DFT results

[PBEsol + SOC + Landauer transport] the (42-61) twin boundary in WC-type WC (remark: the same calculation in r2SCAN missed its lab check on pure metals' clean boundaries; a lower structure may exist): specific resistance = 8.61 fΩ m², mean electron reflection probability = 70.2 %, ballistic Landauer conductance per unit area = 0.08152 ×10¹⁵ S/m²
[r2SCAN + Landauer transport] the Mo2N (fcc metal with ordered N in half of its octahedral holes)(001) / fcc Rh(111) junction, listed from the bottom up, matched at 5:15 surface cells, strained by up to 1.9%, each crystal's close-packed rows turned from the last one's by 4° (remark: this method missed its lab check on sharp joins of pure metals; an idealized interface; may not be converged; it has moments that may be an artifact): specific resistance = 1.79 fΩ m², mean electron reflection probability 1 − ⟨T⟩, incident from the bottom Mo₂N lead = 53.7 %, average electron reflection coefficient, incident from the top Rh = 83.0 %, ballistic Landauer conductance per unit area = 0.3812 ×10¹⁵ S/m²
[r2SCAN + Landauer transport] Σ59 (7-13)[11-2] symmetric tilt grain boundary in bcc W (remark: this method missed its lab check; may not be converged): specific resistance = 1.29 fΩ m², mean electron reflection probability = 52.7 %, ballistic Landauer conductance per unit area = 0.4067 ×10¹⁵ S/m²
[LAK + Landauer transport] the C11b MoSi2(110) / 7 atomic planes of N-terminated rock-salt TaN(111) / C11b MoSi2(110) junction, listed from the bottom up, matched at 3:7:3 surface cells, strained by up to 3.3%, each crystal's close-packed rows turned from the last one's by 19° then 19° (remark: the same calculation in r2SCAN missed its lab check on sharp joins of pure metals; an idealized interface; a layer is distorted or partly rebuilt; sensitive to the cell, as the crystal has few channels; tunneling, so only an order of magnitude): specific resistance = 1830 fΩ m², mean electron reflection probability = 99.5 %, ballistic Landauer conductance per unit area = 0.0005439 ×10¹⁵ S/m²